Simulation summary

[RPBE//rev-vdW-DF2] splitting of surface-bound HCOOH into surface-bound COOH and H on the ruthenium (10-15) surface already carrying 1.8 ethylcyclopentadienyl ligands per square nanometer, 1.69 nm² cell (remark: any barrier to entering the layer is left out; the saddle is mainly another motion than the bond's breaking): transition-state energy relative to the gas-phase reactant = -0.26 eV
[HSE06 on r2SCAN+rVV10 geometries] La:HfO2 in the antipolar Pbca phase, 12.5 cation% La, with compensating V_O on 3.12% of O sites, clamped to the polar phase's (111) plane at 0% biaxial strain, in its own lowest orientation, one quasi-random Hf28La4O62 cell (remark: not checked against measurements): calculated E_gap (counting any defect levels) = 5.48 eV
[DFT (r2SCAN)] heavily germanium-doped AlP (F-43m, 1.5×10²¹ dopant atoms/cm³ on 6.25% of the aluminum sites), periodic array of neutral dopants, at the undoped r2SCAN lattice, site symmetry -43m (remark: not checked against measurements): mean bond distance between the germanium atom and its first neighbours = 2.396 Å, displacement Δr of Ge relative to the host lattice site = 0.00 Å, mean undoped-host bond length at the substitution site = 2.372 Å
[DFT (PBEsol)] polar Pca2₁ phase of Hf0.75Zr0.25O2 with 3.12 cat.% Mg and compensating vacancies on 1.56% of O sites, stress-free, one quasi-random Hf23Zr8MgO63 cell, uniform polarization reversal with the polar and spacer layers swapping roles (remark: not checked against measurements; another path to the same state is lower): switching barrier Eb = 98.3 meV per formula unit
[TASK on r2SCAN geometries] InSb (F-43m) with N replacing 1.56% of the Sb atoms (2.3×10²⁰ cm⁻³), periodic array of neutral dopants, at the undoped r2SCAN+rVV10 lattice, no spin-orbit coupling (remark: the same calculation in HSE06 missed its lab check): calculated change in Eg with doping (host-like valence edge to host-like conduction edge) = -0.403 eV
[ωB97M-V//r2SCAN+rVV10] bare α-Al2O3(0001), reaction AlCl3(THF)* + THF(g) → AlCl3(THF)2* at a top Al atom (originally bonded to 3 O), 1.37 nm² cell (remark: not checked against measurements; a state may be metastable; crowded by its periodic images): energy of reaction for ligand uptake = -1.04 eV
[r2SCAN ΔSCF] non-crystalline In-Ga oxide of metal composition In:Ga = 1:1, Ga atom (neighbours O at 1.84, 1.92, 1.95 and 2.09 Å; H at 1.63 Å; nearest metal Ga at 3.02 Å; 1.63 Å from the defect) at an O vacancy holding two H (charge 0; as two H on metals; the missing O was bonded to 2 In and 1 Ga; nearest metals Ga at 1.7 Å, In at 2.2 Å, In at 2.2 Å, In at 3.6 Å and Ga at 3.7 Å) (remark: not checked against measurements; a learned potential made the glass): Ga 2p BE shift vs. mean Ga BE of the defect-free film = -0.22 eV
[DFT (r2SCAN)] Ag at the coincidence interface of Rh(111) with Si-terminated 3C-SiC(111), one solute atom per 0.75 nm², matched at 4:3 surface cells, rotated by 30°, SiC strained by 0.7% and 0.7% (remark: not checked against measurements; an idealized interface, with no sites tried inside the SiC; the conductor would break within itself first; includes a transfer of charge that parted faces wouldn't have): solute segregation energy to the free SiC fracture surface relative to a substitutional site in bulk Rh (negative if bound) = -0.94 eV
[HSE06 on r2SCAN geometries] amorphous In-Ga-Zn oxide (In:Ga:Zn = 3:2:1), O atom (bonded to 4 In at 2.11 to 2.40 Å), defect-free, quenched sample 7 (remark: such values missed their lab check; a learned potential made the glass): C_Q(¹⁷O) = -3.01 MHz
[DD-RSH-CAM] rhombohedral BaTiO3 (space group R3m), Mg on Ti's site: nearest-neighbor Mg-O distance (charge state +1) = 1.91 Å, off-center displacement of Mg (charge state +1) = 0.45 Å, nearest-neighbor Mg-O distance (charge state 0) = 2.00 Å, off-center displacement of Mg (charge state 0) = 0.30 Å, nearest-neighbor Mg-O distance (charge state -2) = 2.12 Å, off-center displacement of Mg (charge state -2) = 0.11 Å
[DFT (PBEsol)] α-cristobalite SiO2(101) surface with 4.9 single silanol groups per nm², band of the Si-O stretch of OH bonded to Si (mixed with the bend of OH bonded to Si; motion of the slab's own bonds; the higher in wavenumber of 2 such; 2 modes per cell) at the reacting site before the step O-H* + Hf(MeCp)2Me(OMe) → O-Hf(MeCp)2Me* + MeOH, 1.6 nm² cell: average length of the bonds undergoing the stretching vibration = 1.641 Å
[transition-state theory on r2SCAN+rVV10] (10-10) surface of AlN with one NH2 group on each outermost aluminum atom and one hydrogen atom on each outermost nitrogen atom, reaction N-AlH2(NEtMe2)* + NH3 → N-AlH(NH2)(NEtMe2)* + H2 (co-reactant's ligand exchange; following N-H* + AlH3(NEtMe2) → N-AlH2(NEtMe2)* + H2; the grafted Al is bonded to one N and two NH2 of the surface), 0.93 nm² cell (remark: this method missed its lab check on barriers; a ligand had already left the adsorbed group, unlike in the equation; the reference surface relaxed to a lower form; the starting fragment isn't quite the equation's): base-10 logarithm of the forward reaction rate (s⁻¹ per vacant site) for the gaseous reactant at 1 Torr and 100 °C = -2.2, base-10 logarithm of the forward reaction rate (s⁻¹ per vacant site) for the gaseous reactant at 1 Torr and 200 °C = -1.5, base-10 logarithm of the forward reaction rate (s⁻¹ per vacant site) for the gaseous reactant at 1 Torr and 300 °C = -1.0, base-10 logarithm of the forward reaction rate (s⁻¹ per vacant site) for the gaseous reactant at 1 Torr and 400 °C = -0.6, log10 of the first-order rate constant in s⁻¹ for barrier crossing from the adsorbed state at 100 °C = 3.5, log10 of the first-order rate constant in s⁻¹ for barrier crossing from the adsorbed state at 200 °C = 5.3
[HISS] aluminum on the silicon site near the interface of Si3N4 on polar-face Al0.25Ga0.75N, 1.7 Å into the amorphous Si3N4 from interface 1, the metal face, (0001), of Al0.25Ga0.75N against Si3N4, at a site bonded to 4 N (remark: one site in one model; the same calculation in HSE06 missed its lab check): 0/-1 trap level above the Al0.25Ga0.75N valence band edge = 1.62 eV
[HSE06 ΔSCF on r2SCAN+rVV10 geometries] fluorinated monoclinic HfO2(-111), with 18.3 F per nm², surface Hf atom (bonded to 5 F and 2 O, and to O of the adsorbate; 1.2 Å below the adsorbate-free surface's top heavy atom) beside adsorbed atomic O, coverage 0.76 per nm² (remark: its lab check passed, but had no case like this; the surface is metastable, as it has a lower form; its calibration, in a metal, may not carry over; a bond of the surface opens; less sure for a transition metal in a compound): Hf 4f7/2 core ionization energy (relative to the vacuum level of the surface with no adsorbate, calibrated using one experimental peak) = 25.50 eV
[transition-state theory on r2SCAN+rVV10] In monomer at a close-packed step on Mo(110) (remark: this method missed its lab check on barriers; the slab's magnetism may be an artefact): jump rate per path parallel to the step at its foot, 25 °C = 1.4e+07 s⁻¹, jump rate per path parallel to the step at its foot, 100 °C = 1.5e+08 s⁻¹, jump rate per path parallel to the step at its foot, 250 °C = 2.2e+09 s⁻¹, jump rate per path parallel to the step at its foot, 400 °C = 9.8e+09 s⁻¹
[DFT (r2SCAN)] B4 ZnO, (S_O–Cu_Zn) defect complex, charge +2, C1 symmetry, local vibrational mode: the 2nd highest of 3 found about its light atoms, in a phonon gap (remark: its lab check passed, but had no case like this): harmonic isotope shift for ³²S → ³⁴S at the S atom of the defect = -6.0 cm-1
[rev-vdW-DF2] atomic F on the stepped Ir(211) surface, 1.4 F atoms/nm², most stable site: wavenumber ν̃ of the lowest of three localised fluorine vibrations in a static lattice = 99 cm-1, vibrational wavenumber of F in the frozen host (intermediate mode of three) = 203 cm-1, highest of three vibrational eigenfrequencies with only the F atom free to move = 382 cm-1
[r2SCAN+rVV10 with HSE06 band edges] monoclinic As2Se3 (space group P21/c), Ir on As's site, on the 4e site with 3 Se neighbours at a mean 2.43 Å (remark: a lower state may be missing; spin-orbit coupling matters here, and is left out; less sure for a partly filled d or f shell; a charge may not be stable): trap level Et − Ev (3-/2-) = 1.71 eV, trap depth Ec − Et (3-/2-) = 0.28 eV
[r2SCAN on r2SCAN+rVV10 geometries] a-Ta3N5, reaction Ta-N + H2 → Ta-H + H-N of one molecule with one Ta-N bond, lowest found in a search over such bonds (remark: barely checked against measurements; a learned potential made the glass; probably about 0.2 eV too low, to judge by coupled cluster on molecules; the search is unsure in glasses with a metal; the attacked bond doesn't fully break): TS energy (relative to the isolated molecule and bare glass) = 0.84 eV
[HSE06 on r2SCAN+rVV10 geometries] an α-In2Se3-type monolayer of GaInSe3 (Se-Ga-Se-In-Se from the bottom), relaxed from a polar start, fourfold metal below and sixfold above (remark: not checked against measurements): calculated E_gap = 1.21 eV
[hybrid DFT (HSE06)] Ga substituting for Hf near the a-HfO2/a-InGaZn4O7 interface, 0.4 Å into the amorphous HfO2 from interface 2, at a site bonded to 7 O (remark: one site in one model; a metastable level; involves a charge at which the stack's own anions bond to each other; this method missed its lab check): Et − Ev (+1/0), a-InGaZn4O7 = 2.03 eV, trap depth below the conduction band of amorphous InGaZn4O7, +1/0 transition = 0.44 eV, Et − Ev (+1/0), a-HfO2 = 2.04 eV, trap depth below the conduction band of amorphous HfO2, +1/0 transition = 3.51 eV
[DFT (r2SCAN)] amorphous indium gallium zinc oxide with an atomic ratio of In:Ga:Zn = 1:1:2, H atom (of a hydroxyl; nearest O at 1.002 and 1.67 Å; its O has Ga at 1.87 Å (which has 4 O), Zn at 1.94 Å (4 O)) at interstitial H (charge -1; as a hydroxyl; nearest metals Ga at 2.3 Å, Zn at 2.4 Å, In at 3.0 Å, Ga at 3.1 Å and In at 3.1 Å) (remark: such values missed their lab check, which had only other elements; a learned potential made the glass; it may ionize in a larger cell; metals trap two of the electrons, and in HSE06 such forms are almost never as stable as charge +1): ²H NMR quadrupolar coupling parameter C_Q = 0.187 MHz, asymmetry parameter η of the electric field gradient tensor = 0.15
[r2SCAN-D4/SMD//B3LYP-D4] wet-etch step in which aqueous HF2⁻ and NH4⁺ together break the Si-Ge bond of the SiGe model Si(OH)3-GeH3, 3 further explicit waters, etchant at 1 mol/L, its parts already together, associative path (remark: this method missed its lab check; ωB97M-V's barriers for Ge and SiGe are far above those from measured etch rates): Gibbs free energy barrier at 25 °C (largest rise from the reactants or any preceding minimum) = 40.0 kJ/mol, log10 of the Eyring rate constant per bond (s⁻¹) at 25 °C and 1 M preassociated etchant = 5.8
[DFT (PBEsol)] bare Pt(111) surface, band of the Pt-O stretch of O bonded to Pt and Ru (mixed with the symmetric Pt-O stretch of O bonded to three Pt; 2 modes per cell) at the reacting site after the step RuO4 → RuO3* + O*, 1.1 nm² cell (remark: such values missed their lab check in r2SCAN+rVV10; the product may have lower forms): intensity-weighted mean harmonic frequency = 444 cm-1
[HSE06 on r2SCAN geometries (VASP)] SiC (space group P6_3mc), O on C's site at the triple Shockley stacking fault (5,3) on (0001), 4H polytype, Zhdanov numbers counted towards the Si face, charge 0, relative to its cubic site in the bulk (remark: not checked against measurements; a lower structure may be missing): relative energy of the site with local cubic stacking 0.9 Å from the fault midplane on the cation-face side = -0.015 eV, site energy E_site in cubic (ABC) stacking at a distance of 1.6 Å from the central plane of the fault in the anion-face direction = -0.199 eV, site energy E_site in cubic (ABC) stacking at a distance of 4.1 Å from the central plane of the fault in the anion-face direction = -0.298 eV
[hybrid DFT (HSE06)] monoclinic ZrO2, (C_O–C_O) defect complex, charge -1, spin 1/2, on the O site with 4 Zr at a mean 2.21 Å and the O site with 3 Zr at a mean 2.09 Å, about C1 symmetry, nucleus: Zr with 6 O at 2.11 to 2.21 Å and 1 C at 2.41 Å, 2.95 Å from the atom with the most spin (remark: hardly checked against measurements for such a metal; this charge is never the stable one; much of the isotropic part may be the PAW potential's error; the isotropic part is numerically unsure by about 3 MHz; the orbital term is left out, and may be large; the isotropic part lacks core polarization): smallest-magnitude principal value of the ⁹¹Zr hyperfine tensor = -30.6 MHz, A(⁹¹Zr) principal value (middle in magnitude) = -33.3 MHz, ⁹¹Zr principal hyperfine coupling constant of largest magnitude = -50.8 MHz
[DFT (r2SCAN)] β-Si3N4 (space group P63/m), Ti on Si's site next to a vacancy of N, in its lowest form at each charge (remark: not checked against measurements): trap level Et − Ev (-/0) = 2.28 eV, shift per unit pressure of the (0/-1) defect level measured from the valence band edge, ET − EV = 12 meV/GPa, pressure coefficient of the energy separation from the (0/-1) level up to the CBM = 3 meV/GPa
[DFT (PBEsol)] Ru diffusion within the Σ5 symmetric tilt grain boundary with (310) boundary plane and [001] tilt axis in fcc Cu (remark: the same calculation in r2SCAN missed its lab check; may depend on the cell's width): activation energy Q for diffusion parallel to [1-30], incl. any defect formation = 1.83 eV, minimum activation energy over directions, referenced to bulk diffusion = -1.20 eV, difference between grain-boundary and bulk activation energies plus segregation energy (lowest-barrier direction) = -1.44 eV
[DFT (r2SCAN)] amorphous Ga2O3, O vacancy with one H 2.1 Å away (charge 0; as H on metal; the missing O was bonded to 3 Ga; the metals nearest to the vacant site are Ga at 1.1 Å, Ga at 1.8 Å, Ga at 3.0 Å, Ga at 3.5 Å and Ga at 3.7 Å) (remark: not checked against measurements; a learned potential made the glass; this form is never the stable one in HSE06): standard deviation of the full EPR spectrum due to In, Ga and H hyperfine splittings = 40.1 mT, RMS field spread σB of the whole In, Ga and H EPR hyperfine pattern about its center of gravity (largest single-nucleus contribution excluded) = 7.9 mT, participation ratio (PR) of the spin density as a fraction of a roughly 180-atom cell = 0.038
[DFT (PBEsol)] otherwise clean GaN(10-10), band of the bend of GaH bonded to three N (mixed with the antisymmetric Ga-N stretch of NH bonded to three Ga; skeletal bend at NH bonded to three Ga; one mode per cell) at the reacting site before the step H* + H* → H2(g) (at two bonded surface atoms (Ga-H and N-H)), 1.3 nm² cell: harmonic frequency = 615 cm-1
[LDA on r2SCAN+rVV10 geometries] a shorted capacitor of polar (Pca21) HfO2 (111) between Ru(0001) electrodes, 6 cation planes thick, hcp Ru strained to fit the film, abrupt single-domain model, polarization counted from cubic fluorite, with 1 O added for each outermost cation at its top interface (remark: not checked against measurements; such voltages were far off in lab checks, mostly with the wrong sign): built-in bias Vbi (TE minus BE electron barrier, D = 0) = 0.63 V
[DD-PBE0 on HSE06 geometries] cubic Y2O3 (space group Ia-3), Al on Y's site next to interstitial O, charge +1, spin 1/2, on the Y site with 6 O at a mean 2.28 Å, about C1 symmetry, nucleus: Al with 5 O at 1.82 to 2.09 Å, part of the defect, 3.03 Å from the atom with the most spin (remark: this charge is never the stable one): quadrupole coupling constant CQ(²⁷Al) = -6.81 MHz, atomic spin population (Voronoi partitioning) = -0.004 electrons